crystal	space group	system	method	result
triclinic magnesium tin vanadium oxide (Mg2SnVO6)	P1	-	r²SCAN+U	rms vibrational amplitude of V in the a direction at 298 K 0.057 Å; rms displacement u_rms of V along [010] at T = 298 K 0.057 Å; root mean square atomic displacement (V, ∥ c, 298 K) 0.057 Å; rms vibrational amplitude of O in the a direction at 298 K 0.068 Å; rms displacement u_rms of O along [010] at T = 298 K 0.069 Å; root mean square atomic displacement (O, ∥ c, 298 K) 0.072 Å
Sr4ZrN4	P-1	-	DFT (r2SCAN)	theoretical band gap 1.3 eV
tetragonal rubidium lithium sulfide (RbLiS)	P4/nmm	-	DFT (r2SCAN)	energy above the convex hull 0.0 meV atom⁻¹; cohesive energy 3.15 eV per atom; mass per unit volume 2.93 g/cm³
CsSb2S4	P-1	holes	HSE06 + spin-orbit coupling	highest power factor normalised by the relaxation time at 300 K with a Seebeck coefficient of magnitude no less than 100 microvolts per K 8.6 ×10¹⁰ W/(m K² s)